Computed values

HISS run on KCO2H in Cmcm finished: calculated lowest direct bandgap = 6.983 eV
PET-OMat-S (machine-learned potential) run on Ti4CrGe3 in I4/mcm finished: volume = 15.2 Å3/atom
SevenNet-0 (machine-learned potential) run on Ca2AlGeAs in P21/m finished: formation energy = -0.80 eV per atom
r2SCAN+SOC run on Mg4La2IrCu in Amm2, neutral point defect V(Mg) (next to 1 Cu, 2 Ir, 5 La and 4 Mg), 24-atom cell, from the pure elements (remark: doubtful: it includes the strain energy of another functional's geometry) finished: formation energy E_f = 1.76 eV